Computed values

Calculations on Cs2Ge2I3Br3 (R3m) with r²SCAN+rVV10 yield an E_form of -1.07 eV per atom.